* rhombohedral calcium tin telluride CaSnTe2 (#166): r2SCAN+rVV10 min ω_opt(Γ) 60 cm-1, maximum zone-center phonon frequency with LO-TO splitting 215 cm-1
* orthorhombic rubidium platinum arsenide Rb2PtAs2 (#63): r2SCAN+rVV10 relative coherence contribution to the lattice thermal conductivity at room temperature (dispersion-corrected r2SCAN) 15 %, mean fractional phonon linewidth ⟨Γ/ω⟩ at room temperature from vdW-corrected r²SCAN 6.2 %, thermal-conductivity-weighted median phonon mean free path at room temperature from r2SCAN BTE calculations 11.1 nm, r2SCAN-BTE orientationally averaged lattice thermal conductivity at room temperature in the isotopically pure limit 0.61 W/m-K, r2SCAN BTE 4ph share of heat-carrying phonon scattering at room temperature 15 %, phonon thermal conductivity κph in the direction where it is highest, from the Boltzmann equation with r2SCAN at room temperature 0.78 W/m-K
* cubic zinc thioindate (#227): DFT (r2SCAN) dn_avg/dP -4.17 10⁻³ per GPa, highest photoelastic stress coefficient 14.17 per TPa, maximum acousto-optic figure of merit M2 for longitudinal waves 3.96 10⁻¹⁵ s³/kg, largest Brillouin scattering figure of merit n⁷p²/ρv 9.1 10⁻⁹ m² s/kg
* monoclinic potassium silver tungsten oxide K3AgW2O8 (#15): DFT (r2SCAN) crystal density 4.98 g/cc, energy relative to competing phases 27 meV atom⁻¹, E_coh 5.25 eV per atom
* orthorhombic Sn3OS2 (#63): r2SCAN+rVV10 effective mass of electrons 0.38 m₀
* orthorhombic caustic soda (NaOH) (#63): DFT (r2SCAN) formation energy per atom -1.43 eV per atom; vs observed: formation enthalpy -425 kJ/mol (rhombic, 298 K)
* Fe2P-type dimanganese phosphide: DFT (r2SCAN) formation energy per atom -0.54 eV per atom
* tetragonal cesium cadmium arsenide CsCd2As4 (#139): DFT (r2SCAN) V/N 29.5 Å^3/atom
* Ni2In3 (P-3m1): isotropic Eliashberg theory in PBEsol Tc (isotropic Migdal–Eliashberg) 0.0 K
* Na8PdBi7Sb2 (Pm): DFT (r2SCAN) calculated electronic band gap 0.00 eV
* KMg2Cd2As3 (P-4m2), element: K: PET-MAD, harmonic (on a structure that the potential relaxed and DFT didn't) lowest zone-center optical phonon frequency (MLIP, imaginary shown as negative) 51 cm-1, MLIP highest zone-center phonon frequency without the non-analytical correction 266 cm-1, MLIP-predicted frequency of the softest cell-doubling mode (negative for an unstable mode) 11 cm-1, largest imaginary phonon frequency from a machine-learning potential (given as negative, 0 if none) 0 cm-1, highest phonon wavenumber calculated with a machine-learning force field 294 cm-1, average phonon frequency from a machine-learning interatomic potential 140 cm-1
* hexagonal sodium tantalum oxide NaTaO2 (#187): r2SCAN+rVV10 crystal density 9.09 g/cc, energy relative to competing phases 14 meV atom⁻¹, E_coh 6.27 eV per atom